Simulation summary

DFT-PBE gives monoclinic BaO₂STi (#6) (-0.8% [010] uniaxial strain) (remark: doubtful) a conduction-band effective mass of 1.08 m0.
WC gives orthorhombic Ag₂Al₄PdZn (#38) a density of states within about 0.2 eV of the Fermi energy of 0.244 states/eV per atom.
MACE-MPA-0 (machine-learned potential) gives orthorhombic NbP₂Ta (#44) a cell volume per atom of 15.5 Å^3/atom.
r2SCAN+rVV10 predicts that monoclinic La₃LuO₆ (#8) has an E_form of -3.74 eV atom⁻¹.
DFT-PBE gives ZrTa2Ge2Si4 (C2) a cell volume per atom of 15.8 Å^3/atom.
DFT-PBEsol gives cubic AgCoMo₆ (#200) (+1.6% (001) biaxial strain) a cell volume per atom of 15.1 Å^3/atom.
HSE06@PBE predicts that monoclinic Ag₂In₄LiNaS₈ (#5) ((001) in-plane biaxial strain of +4.5%, no out-of-plane cell relaxation) has a calculated lowest direct bandgap of 2.015 eV.
r2SCAN+rVV10 predicts that Sn4PtSe10 (P-3m1) (+3% uniaxial strain along [11-20], other dimensions held) has an average nearest-neighbor distance ⟨d_NN⟩ of 2.670 Å, a smallest first-neighbour distance of platinum of 2.534 Å and a longest Pt–X distance (X = first-shell neighbor) of 2.557 Å.
DFT-PBE gives tetragonal AuCrO₄Sr₂ (#123) (remark: not the ground state) a net magnetization of 0.49 Bohr magnetons per atom.
hybrid DFT (HSE06) gives Sn2GeSiO8 (Cmmm) a calculated energy gap of 2.85 eV.
DFT-PBEsol gives tetragonal AlSe₂Tl (#140) (+1.5% (100) biaxial strain) a cell volume per atom of 25.7 Å^3/atom.
LDA+SOC predicts that NaTl-type InNa has a calculated energy gap of 0.00 eV.